First-principles data

Formula & Space group & Case & Theory & WF [eV] \\
\hline
LaZn2 & Imma & (011) surface, ending in La over Zn & r2SCAN & 2.72 \\
Cr2As & P4/nmm, No. 129 & (110) surface, Cr-terminated, with CrAs beneath & r2SCAN & 3.83 \\
ZrNiBaS3 & Cmcm, No. 63 & (001) surface, terminated by a half layer of BaNiS, with S beneath & r2SCAN & 3.21 \\
PdSrGe3 & I4mm, No. 107 & (101) surface, terminated by a half layer of Sr, with Ge beneath & r2SCAN & 2.82 \\
TiHfN & Cmmm, No. 65 & (110) surface, terminated by a half layer of Ti, with Hf beneath & r2SCAN & 4.00 \\
ScTiN2 & P4/mmm & (110) surface, ending in ScTiN2 over ScTiN2 & r2SCAN & 2.41 \\
TlNiO3 & Pnma & (010) surface, ending in O over Ni & r2SCAN & 6.20 \\
In5NiCa & P4/mmm, No. 123 & (100) surface, terminated by a half layer of In, with CaNiIn2 beneath & r2SCAN & 3.95 \\
Ga4Ru4Sr3 & I-43m, No. 217 & (100) surface, terminated by 2 Ga, with 2 Ru beneath & r2SCAN & 4.14 \\
Fe5Co6Al & Immm & (011) surface, ending in half a plane of Fe over Co and Al & r2SCAN & 4.17 \\
Ru3Sr4O10 & Cmce, No. 64 & (110) surface, terminated by O (out of RuO), with SrO2, Ru (out of RuO) and SrO2 beneath & r2SCAN & 3.79 \\
AgCu3V4O12 & Im-3 & (211) surface, ending in O over O & r2SCAN & 5.32 \\
YIrSn & Pnma & (100) surface, ending in Y over Sn & r2SCAN & 2.84 \\
CaCu5-type Co5Y & - & (10-11) surface, terminated by a half layer of Co, with YCo2 beneath & r2SCAN & 3.77 \\
half-Heusler SnPdHf & - & (110) surface, SnPdHf-terminated, with SnPdHf beneath & r2SCAN & 4.14 \\
Y2RhSi3 & P63/mmc & (10-10) surface, ending in Y over 4 Si & r2SCAN & 3.59 \\
Au4LaCa2Sr & R-3m, No. 166 & (0001) surface, Au-terminated, with Ca beneath & r2SCAN & 3.24 \\
Ti4O5 & I4/m, No. 87 & (110) surface, O-terminated, with Ti beneath & r2SCAN & 2.68 \\
W3Mo & Fm-3m & (111) surface, ending in half a plane of Mo over W & r2SCAN & 4.07 \\
HfTi2Ni4Sb4 & I-42m & (101) surface, ending in Ni over TiSb & r2SCAN & 4.17 \\
Ca6InO8 & Fm-3m & (111) surface, ending in 3 O over Ca3In & r2SCAN & 6.62 \\
IrRhVMg & P4mm, No. 99 & (001) surface, terminated by a half layer of Mg, with Ir beneath & r2SCAN & 3.29 \\
inverse Heusler Fe2CoSi & F-43m & (111) surface, ending in half a plane of Fe over Si & r2SCAN & 4.15 \\
BaPd2P2 & P4/mmm & (100) surface, ending in PdP2 over BaPd & r2SCAN & 5.36 \\
Ir3Co & C2/m, No. 12 & (001) surface, terminated by a half layer of Co, with Ir beneath & r2SCAN & 4.75 \\
SrCu2Ga & R-3m & (0001) surface, ending in half a plane of Sr over Cu & r2SCAN & 2.47 \\
InCa & I4/mmm, No. 139 & (101) surface, Ca-terminated, with Ca and 2 In beneath & r2SCAN & 3.18 \\
Bi8Te3 & R-3m, No. 166 & (01-12) surface, Bi-terminated, with Bi and Te beneath & r²SCAN+rVV10 & 4.28 \\
Rh4Mg4Ca5 & I4/m, No. 87 & (100) surface, Ca-terminated, with Rh beneath & r2SCAN & 2.87 \\
InBa3O & Pm-3m, No. 221 & (111) surface, Ba3In-terminated, with O beneath & r²SCAN+rVV10 & 2.92 \\
LiAuSb & F-43m & (311) surface, ending in Sb over Li & r2SCAN & 4.66 \\
AuMgSr & Pnma, No. 62 & (100) surface, Sr-terminated, with Mg beneath & r2SCAN & 2.59 \\